Relaxed structures from a DFT study of Mg on Al's site next to Zn on Al's site in AlN (P63mc)

They can include metastable forms and reference structures, such as a clean host or a free molecule. Learned potentials proposed many of the starting structures, and made any amorphous part.

A periodic cell (Al148MgN150Zn, net moment 2 μB), relaxed in r2SCAN:
300
Lattice="15.5355 0 0 -7.7677 13.4541 0 0 0 14.9367" pbc="T T T"
Al 0 1.795 0.001
Al 3.106 1.794 0.002
Al 6.213 1.79 0.003
Al 9.32 1.79 0.001
Al 12.429 1.792 0.001
Al -1.553 4.484 0
Al 1.553 4.484 0.002
Al 4.658 4.484 0.003
Al 7.764 4.48 0.006
Al 10.877 4.48 0
Al -3.105 7.175 -0.001
Al -0.001 7.176 0.001
Al 3.103 7.177 0.003
Al 6.208 7.175 0.006
Al -4.66 9.869 -0.001
Al -1.555 9.866 -0.001
Al 1.551 9.867 0.002
Al 4.657 9.868 0.001
Al 7.764 9.872 0
Al -6.215 12.559 0
Al -3.108 12.557 0.001
Al -0.001 12.556 0.002
Al 3.105 12.557 0.002
Al 6.212 12.559 0.001
N 0.001 1.795 1.901
N 3.107 1.795 1.902
N 6.214 1.793 1.903
N 9.321 1.791 1.899
N 12.428 1.792 1.9
N -1.552 4.484 1.899
N 1.554 4.485 1.902
N 4.66 4.485 1.903
N 7.766 4.482 1.906
N 10.875 4.481 1.901
N -3.105 7.176 1.9
N 0 7.176 1.901
N 3.105 7.177 1.903
N 6.21 7.177 1.906
N 9.319 7.174 1.893
N -4.66 9.868 1.9
N -1.553 9.867 1.899
N 1.552 9.867 1.902
N 4.657 9.868 1.899
N 7.764 9.869 1.901
N -6.215 12.559 1.899
N -3.107 12.558 1.901
N -0.001 12.557 1.902
N 3.105 12.557 1.901
N 6.213 12.559 1.9
Al 1.553 0.898 2.491
Al 4.66 0.897 2.49
Al 7.768 0.895 2.491
Al 10.875 0.896 2.489
Al 13.982 0.898 2.489
Al 0 3.588 2.491
Al 3.106 3.588 2.493
Al 6.212 3.586 2.49
Al 9.322 3.583 2.485
Al 12.431 3.585 2.488
Al -1.552 6.277 2.487
Al 1.552 6.279 2.49
Al 4.658 6.279 2.49
Al 7.767 6.278 2.487
Al 10.874 6.278 2.476
Al -3.106 8.97 2.485
Al -0.001 8.97 2.49
Al 3.105 8.971 2.491
Al 6.21 8.973 2.485
Al 9.32 8.97 2.476
Al -4.662 11.663 2.487
Al -1.554 11.66 2.49
Al 1.553 11.66 2.491
Al 4.66 11.662 2.489
Al 7.767 11.665 2.488
N 1.555 0.899 4.39
N 4.66 0.897 4.39
N 7.768 0.896 4.391
N 10.877 0.896 4.387
N 13.984 0.899 4.388
N 0.002 3.588 4.39
N 3.108 3.589 4.393
N 6.212 3.586 4.39
N 9.326 3.582 4.382
N 12.433 3.585 4.385
N -1.551 6.277 4.386
N 1.553 6.279 4.39
N 4.658 6.278 4.39
N 7.767 6.279 4.397
N 10.878 6.275 4.38
N -3.107 8.97 4.383
N -0.001 8.97 4.389
N 3.106 8.971 4.391
N 6.211 8.977 4.382
N 9.319 8.974 4.38
N -4.661 11.664 4.386
N -1.554 11.66 4.389
N 1.553 11.66 4.39
N 4.66 11.663 4.387
N 7.768 11.667 4.385
Al 0 1.795 4.979
Al 3.108 1.794 4.98
Al 6.215 1.791 4.98
Al 9.324 1.789 4.981
Al 12.43 1.792 4.978
Al -1.552 4.484 4.979
Al 1.554 4.486 4.98
Al 4.662 4.486 4.982
Al 7.774 4.476 4.973
Al 10.878 4.478 4.97
Al -3.105 7.176 4.968
Al -0.001 7.176 4.977
Al 3.105 7.178 4.98
Al 6.209 7.186 4.973
Al 9.328 7.18 4.96
Al -4.659 9.869 4.968
Al -1.555 9.866 4.979
Al 1.552 9.867 4.98
Al 4.658 9.872 4.981
Al 7.763 9.873 4.97
Al -6.215 12.559 4.979
Al -3.107 12.557 4.977
Al -0.001 12.556 4.98
Al 3.107 12.557 4.979
Al 6.213 12.56 4.978
N 0.001 1.795 6.879
N 3.108 1.795 6.881
N 6.211 1.782 6.879
N 9.331 1.774 6.88
N 12.431 1.788 6.876
N 7.785 4.384 6.861
N -1.55 4.483 6.879
N 1.555 4.485 6.881
N 4.664 4.487 6.884
N 10.882 4.466 6.864
N -3.087 7.18 6.863
N 0.001 7.177 6.876
N 3.095 7.18 6.879
N 6.135 7.242 6.861
N 9.424 7.235 6.861
N -4.648 9.882 6.863
N -1.554 9.867 6.879
N 1.55 9.867 6.88
N 4.648 9.885 6.88
N 7.755 9.883 6.864
N -6.214 12.561 6.879
N -3.105 12.558 6.876
N -0.002 12.554 6.88
N 3.105 12.556 6.878
N 6.211 12.563 6.876
Zn 7.748 6.267 7.435
Al 1.553 0.9 7.471
Al 4.657 0.894 7.471
Al 7.771 0.892 7.469
Al 10.881 0.889 7.47
Al 13.984 0.898 7.47
Al 0.002 3.587 7.471
Al 3.107 3.588 7.471
Al 6.208 3.574 7.475
Al 9.341 3.563 7.473
Al 12.436 3.578 7.471
Al 10.916 6.246 7.481
Al -1.545 6.274 7.474
Al 1.549 6.277 7.471
Al 4.645 6.28 7.475
Al -3.109 8.969 7.469
Al -0.002 8.97 7.47
Al 3.104 8.975 7.469
Al 6.202 8.999 7.473
Al 9.313 9.022 7.481
Al -4.66 11.67 7.474
Al -1.554 11.659 7.47
Al 1.553 11.66 7.468
Al 4.657 11.67 7.47
Al 7.763 11.672 7.471
N 10.996 6.203 9.332
N 9.316 9.113 9.332
N 1.555 0.903 9.37
N 4.659 0.897 9.37
N 7.769 0.892 9.371
N 10.879 0.891 9.371
N 13.984 0.899 9.369
N 0.005 3.587 9.37
N 3.107 3.588 9.371
N 6.2 3.563 9.372
N 9.332 3.573 9.375
N 12.446 3.561 9.369
N 7.636 6.203 9.434
N -1.525 6.276 9.369
N 1.552 6.278 9.37
N 4.631 6.279 9.372
N -3.108 8.969 9.369
N 0 8.971 9.37
N 3.103 8.974 9.371
N 6.206 8.986 9.375
N -4.649 11.687 9.369
N -1.553 11.66 9.37
N 1.553 11.66 9.369
N 4.657 11.667 9.371
N 7.753 11.689 9.369
Mg 9.36 7.198 9.915
Al 0 1.795 9.959
Al 3.107 1.794 9.96
Al 6.211 1.777 9.964
Al 9.328 1.781 9.962
Al 12.433 1.784 9.962
Al 7.762 4.42 9.971
Al -1.55 4.482 9.957
Al 1.553 4.485 9.96
Al 4.658 4.484 9.962
Al 10.899 4.471 9.958
Al -3.09 7.163 9.955
Al 0.006 7.179 9.963
Al 3.09 7.182 9.964
Al 6.155 7.204 9.971
Al -4.663 9.888 9.955
Al -1.557 9.865 9.958
Al 1.55 9.869 9.96
Al 4.653 9.879 9.962
Al 7.768 9.895 9.958
Al -6.216 12.562 9.957
Al -3.102 12.561 9.963
Al 0 12.553 9.96
Al 3.104 12.556 9.962
Al 6.208 12.567 9.962
N 0 1.794 11.86
N 3.107 1.794 11.86
N 6.213 1.789 11.863
N 9.321 1.789 11.862
N 12.429 1.789 11.863
N -1.552 4.484 11.859
N 1.554 4.486 11.86
N 4.659 4.484 11.862
N 7.764 4.472 11.87
N 10.878 4.476 11.864
N -3.105 7.174 11.861
N 0.001 7.177 11.862
N 3.101 7.177 11.863
N 6.201 7.179 11.87
N -4.661 9.87 11.861
N -1.555 9.866 11.859
N 1.551 9.867 11.86
N 4.656 9.869 11.862
N 7.761 9.875 11.864
N -6.215 12.559 11.859
N -3.106 12.558 11.862
N -0.001 12.555 11.86
N 3.104 12.556 11.861
N 6.21 12.56 11.863
N 9.31 7.169 11.977
Al 1.553 0.898 12.448
Al 0 3.588 12.448
Al 3.104 3.587 12.45
Al 12.431 3.584 12.449
Al -1.554 6.278 12.448
Al -3.111 8.968 12.445
Al -0.002 8.97 12.449
Al -4.662 11.661 12.448
Al -1.555 11.659 12.449
Al 7.766 11.665 12.449
Al 4.658 0.895 12.452
Al 7.767 0.893 12.451
Al 10.876 0.894 12.451
Al 13.982 0.898 12.451
Al 6.207 3.58 12.455
Al 9.327 3.583 12.451
Al 1.55 6.278 12.452
Al 4.65 6.276 12.455
Al 7.759 6.274 12.457
Al 10.875 6.273 12.451
Al 3.103 8.972 12.451
Al 6.213 8.978 12.451
Al 9.316 8.973 12.451
Al 1.552 11.66 12.45
Al 4.658 11.663 12.451
N 1.553 0.899 14.348
N 10.874 0.896 14.35
N 0.001 3.588 14.348
N 3.106 3.588 14.35
N 12.431 3.584 14.35
N -1.552 6.278 14.349
N -3.108 8.969 14.348
N -0.001 8.97 14.349
N -4.661 11.663 14.349
N -1.554 11.66 14.349
N 1.552 11.66 14.35
N 4.659 11.661 14.35
N 7.766 11.665 14.35
N 4.659 0.897 14.351
N 7.766 0.895 14.35
N 13.983 0.898 14.35
N 6.21 3.584 14.353
N 9.32 3.586 14.352
N 1.552 6.278 14.351
N 4.655 6.278 14.353
N 7.751 6.269 14.364
N 10.882 6.272 14.361
N 3.104 8.97 14.35
N 6.211 8.97 14.352
N 9.319 8.98 14.361
Al 9.317 7.174 14.916

A periodic cell (Al148MgN150Zn, charge -1, net moment 1 μB), relaxed in r2SCAN:
300
Lattice="15.5355 0 0 -7.7677 13.4541 0 0 0 14.9367" pbc="T T T"
Al -0.001 1.794 0.001
Al 3.105 1.794 0.002
Al 6.212 1.792 0.004
Al 9.32 1.793 0.001
Al 12.427 1.794 0
Al 1.551 4.484 0.002
Al 4.657 4.484 0.004
Al 7.763 4.483 0.004
Al -0.003 7.176 -0.001
Al 3.103 7.176 0.004
Al 6.21 7.174 0.004
Al 1.551 9.866 0.002
Al 4.658 9.867 0.001
Al -3.109 12.556 -0.001
Al -0.002 12.557 0.002
Al 3.105 12.557 0.002
Al 6.213 12.558 0
N 0 1.795 1.9
N 3.106 1.795 1.901
N 6.214 1.794 1.902
N 9.32 1.792 1.899
N 12.428 1.793 1.899
N -1.553 4.484 1.897
N 1.553 4.485 1.901
N 4.659 4.485 1.902
N 7.766 4.484 1.904
N 10.875 4.482 1.897
N -3.104 7.177 1.894
N 0.001 7.177 1.898
N 3.106 7.177 1.902
N 6.212 7.176 1.904
N 9.32 7.176 1.886
N -4.659 9.87 1.894
N -1.552 9.868 1.897
N 1.553 9.867 1.902
N 4.657 9.868 1.899
N 7.764 9.87 1.897
N -6.215 12.56 1.897
N -3.106 12.559 1.898
N 0 12.558 1.902
N 3.106 12.557 1.901
N 6.212 12.559 1.899
Al 1.553 0.897 2.491
Al 4.66 0.898 2.491
Al 7.768 0.898 2.493
Al 10.874 0.898 2.491
Al 13.981 0.898 2.49
Al -0.001 3.589 2.491
Al 3.107 3.589 2.494
Al 6.215 3.589 2.494
Al 9.321 3.588 2.488
Al 12.428 3.588 2.488
Al -1.554 6.279 2.486
Al 1.553 6.279 2.491
Al 4.661 6.28 2.494
Al 7.771 6.282 2.495
Al 10.873 6.28 2.479
Al -3.108 8.97 2.484
Al -0.001 8.97 2.49
Al 3.107 8.97 2.493
Al 6.213 8.971 2.488
Al 9.321 8.968 2.479
Al -4.661 11.661 2.486
Al -1.555 11.66 2.49
Al 1.553 11.661 2.492
Al 4.66 11.661 2.491
Al 7.767 11.661 2.488
N 1.554 0.899 4.39
N 4.66 0.899 4.389
N 7.768 0.898 4.392
N 10.876 0.897 4.388
N 13.983 0.898 4.388
N 0.001 3.588 4.39
N 3.107 3.589 4.393
N 6.212 3.588 4.389
N 9.325 3.585 4.381
N 12.433 3.586 4.384
N -1.547 6.277 4.382
N 1.555 6.279 4.389
N 4.659 6.278 4.389
N 7.774 6.283 4.398
N 10.883 6.277 4.373
N -3.104 8.972 4.379
N 0.001 8.971 4.388
N 3.107 8.971 4.392
N 6.212 8.975 4.381
N 9.323 8.979 4.373
N -4.66 11.668 4.382
N -1.553 11.662 4.388
N 1.553 11.661 4.391
N 4.66 11.663 4.388
N 7.768 11.667 4.384
Al 0 1.795 4.98
Al 3.108 1.795 4.982
Al 6.214 1.796 4.984
Al 9.323 1.797 4.985
Al 12.429 1.795 4.979
Al -1.554 4.486 4.98
Al 1.554 4.486 4.982
Al 4.664 4.487 4.986
Al 7.773 4.484 4.99
Al 10.876 4.486 4.973
Al -3.103 7.177 4.973
Al 0.001 7.176 4.979
Al 3.108 7.176 4.984
Al 6.216 7.182 4.99
Al 9.339 7.187 4.994
Al -4.658 9.871 4.973
Al -1.555 9.867 4.98
Al 1.554 9.867 4.982
Al 4.663 9.868 4.985
Al 7.768 9.868 4.973
Al -6.214 12.558 4.98
Al -3.107 12.559 4.979
Al 0 12.559 4.982
Al 3.108 12.559 4.981
Al 6.215 12.558 4.979
N 0 1.795 6.88
N 3.105 1.795 6.881
N 6.206 1.78 6.881
N 9.331 1.778 6.882
N 12.431 1.791 6.877
N 7.772 4.377 6.868
N -1.55 4.484 6.879
N 1.552 4.484 6.881
N 4.658 4.484 6.886
N 10.881 4.471 6.863
N -3.072 7.182 6.86
N 0.005 7.178 6.876
N 3.09 7.177 6.881
N 6.122 7.234 6.868
N 9.433 7.241 6.862
N -4.638 9.895 6.86
N -1.548 9.87 6.878
N 1.552 9.869 6.881
N 4.65 9.884 6.882
N 7.759 9.88 6.863
N -6.214 12.562 6.879
N -3.104 12.562 6.876
N 0 12.557 6.881
N 3.106 12.558 6.879
N 6.212 12.563 6.877
Zn 7.795 6.295 7.431
Al 1.552 0.898 7.471
Al 4.658 0.894 7.471
Al 7.768 0.898 7.469
Al 10.879 0.894 7.47
Al 13.982 0.898 7.47
Al -0.001 3.588 7.471
Al 3.106 3.588 7.472
Al 6.212 3.578 7.475
Al 9.331 3.579 7.472
Al 12.428 3.587 7.47
Al -1.546 6.281 7.471
Al 1.549 6.279 7.471
Al 4.65 6.283 7.475
Al 10.91 6.275 7.466
Al -3.109 8.969 7.462
Al -0.001 8.97 7.468
Al 3.108 8.971 7.469
Al 6.211 8.984 7.472
Al 9.334 9.003 7.466
Al -4.656 11.667 7.471
Al -1.555 11.661 7.468
Al 1.553 11.661 7.469
Al 4.659 11.667 7.47
Al 7.766 11.662 7.47
N 10.998 6.205 9.322
N 9.318 9.114 9.322
N 1.551 0.901 9.37
N 4.656 0.894 9.372
N 7.767 0.892 9.372
N 10.877 0.891 9.372
N 13.982 0.898 9.37
N 0.002 3.585 9.37
N 3.101 3.585 9.373
N 6.19 3.555 9.375
N 9.325 3.574 9.377
N 12.443 3.561 9.369
N -1.525 6.277 9.37
N 1.548 6.277 9.372
N 4.619 6.276 9.375
N -3.107 8.971 9.365
N 0.001 8.971 9.37
N 3.102 8.973 9.372
N 6.204 8.981 9.377
N -4.649 11.688 9.37
N -1.553 11.661 9.37
N 1.552 11.661 9.37
N 4.655 11.666 9.372
N 7.751 11.688 9.369
N 7.619 6.194 9.456
Al -3.097 7.162 9.946
Mg 9.349 7.193 9.891
Al -4.668 9.884 9.946
Al -0.002 1.794 9.958
Al 3.104 1.793 9.959
Al 6.206 1.777 9.963
Al 9.325 1.787 9.96
Al 12.431 1.787 9.961
Al 7.748 4.423 9.971
Al -1.555 4.484 9.954
Al 1.55 4.485 9.959
Al 4.656 4.483 9.96
Al 10.892 4.481 9.95
Al 0.003 7.177 9.961
Al 3.088 7.179 9.963
Al 6.15 7.191 9.971
Al -1.559 9.864 9.955
Al 1.55 9.868 9.959
Al 4.656 9.874 9.96
Al 7.772 9.885 9.95
Al -6.216 12.558 9.954
Al -3.105 12.56 9.961
Al -0.001 12.555 9.959
Al 3.104 12.556 9.961
Al 6.208 12.564 9.961
N -0.002 1.794 11.86
N 3.105 1.793 11.861
N 6.21 1.786 11.864
N 9.32 1.788 11.862
N 12.427 1.789 11.863
N -1.554 4.483 11.858
N 1.551 4.485 11.861
N 4.656 4.483 11.864
N 7.76 4.467 11.873
N 10.876 4.476 11.86
N -3.106 7.174 11.857
N -0.001 7.177 11.863
N 3.098 7.177 11.864
N 6.195 7.18 11.873
N -4.662 9.869 11.857
N -1.555 9.866 11.858
N 1.55 9.867 11.86
N 4.653 9.87 11.862
N 7.759 9.873 11.86
N -6.217 12.559 11.858
N -3.107 12.557 11.863
N -0.002 12.555 11.86
N 3.103 12.556 11.862
N 6.209 12.56 11.863
N 9.304 7.167 11.96
Al 1.551 0.896 12.447
Al 7.766 0.894 12.45
Al 10.874 0.895 12.45
Al -0.003 3.588 12.447
Al 3.103 3.586 12.449
Al 9.324 3.586 12.448
Al 12.426 3.587 12.445
Al -1.559 6.279 12.444
Al 10.865 6.277 12.441
Al -3.115 8.966 12.439
Al -0.004 8.97 12.447
Al 3.103 8.971 12.45
Al 6.213 8.975 12.448
Al 9.314 8.963 12.441
Al -4.664 11.657 12.444
Al -1.556 11.658 12.447
Al 1.551 11.66 12.45
Al 4.658 11.661 12.45
Al 7.765 11.661 12.445
Al 4.657 0.894 12.451
Al 13.98 0.897 12.45
Al 6.206 3.581 12.454
Al 1.548 6.278 12.451
Al 4.65 6.277 12.454
Al 7.761 6.275 12.45
N 1.552 0.898 14.348
N 10.873 0.896 14.35
N 13.981 0.898 14.35
N -0.001 3.587 14.348
N 3.104 3.587 14.35
N 12.43 3.584 14.347
N -1.552 6.278 14.346
N -3.108 8.97 14.344
N -0.001 8.97 14.348
N -4.662 11.664 14.346
N -1.554 11.66 14.348
N 1.552 11.66 14.35
N 4.658 11.661 14.35
N 7.765 11.665 14.347
N 4.658 0.897 14.351
N 7.766 0.895 14.35
N 6.208 3.583 14.354
N 9.319 3.585 14.351
N 1.551 6.278 14.351
N 4.652 6.277 14.354
N 7.749 6.269 14.359
N 10.882 6.272 14.353
N 3.104 8.97 14.35
N 6.21 8.97 14.351
N 9.318 8.981 14.353
Al -1.555 4.485 14.934
Al 10.875 4.484 14.935
Al -3.108 7.175 14.932
Al 9.316 7.173 14.91
Al -4.663 9.867 14.932
Al -1.557 9.865 14.934
Al 7.766 9.869 14.935
Al -6.216 12.557 14.934
